titanium trialuminide (I4/mmm, no. 139), vacancy-assisted gold migration, on Al's site, paired with a vacancy of Al by optB86b-vdW on r2SCAN geometries (remark: not checked against measurements; the host rearranges differently round the pair and the lone vacancy) => Eb(solute–vacancy), with Eb > 0 for attraction 0.42 eV
Al(CH3)I* → Al(CH3)* + I* on Mo(321) by harmonic transition-state theory on RPBE//rev-vdW-DF2 (remark: no saddle, as the path falls straight to the products; a reactant or product has no intact minimum) => common logarithm of the rate constant of the back reaction in s⁻¹ per site, at 300 °C and unit coverages 13.1
α-quartz silica, boron interstitial, charge -1, C1 symmetry by PBEsol at r2SCAN's lattice => B–O bond length at the defect 1.315 Å
Al(CH3)2(ads) + TiBr4(ads) → Al(CH3)2Br(ads) + TiBr3(ads) on Al-terminated γ-TiAl(110) by rev-vdW-DF2 (remark: this method puts whole depositions too far uphill) => reaction energy at infinite separation of the adsorbed species -0.04 eV